According to rev-vdW-DF2, the reaction Ti(N(CH3)2)2Cl2* → Ti(N(CH3)2)Cl2* + N(CH3)2* on Al-terminated γ-TiAl(110) precovered with 17.5 Al per nm² (1.37 nm² cell) has a TS Ti···N distance (bond cleavage) of 3.11 Å, a rigid-slab imaginary frequency at the first-order saddle point, given as a positive number of 144 cm-1, a q<sub>ads</sub>(TS), net Bader charge of -1.55 e and a ΔE<sub>ZPE</sub>‡ for the forward reaction of -0.05 eV.